Simulation summary

rhombohedral ordered Sn0.5Ge0.2Si0.3 (R3m, rhombohedral); GGA-PBEsol; V/N: 28 Å³ per atom
tetragonal Ti4NiAu (P4/mmm, tetragonal); LDA; V/N: 15 Å³ per atom
rhombohedral Ti4Ru (R-3m, rhombohedral); HSE; V/N: 16 Å³ per atom
hexagonal TiPdAl (P6_3/mmc, hexagonal); GGA-PBEsol; V/N: 15 Å³ per atom
monoclinic Y3Hf2ZrP6 (C2/m, monoclinic); BEEF-vdW; V/N: 20 Å³ per atom
RhNi2Mg3 (P4/mmm); optB88-vdW; V/N: 14 Å³ per atom
tetragonal LiFeCl4 (I-4, tetragonal); HSE (remark: doubtful: it relaxed to a cell whose proportions differ from the given one's by over 8%); V/N: 31 Å³ per atom
ScZr4Cu (P4/mmm); GGA-PBEsol; V/N: 21 Å³ per atom